First-principles data

1. MoNb₇Ti₄ (I4/mmm, No. 139): PBEsol cell volume per atom 16.8 Å^3/atom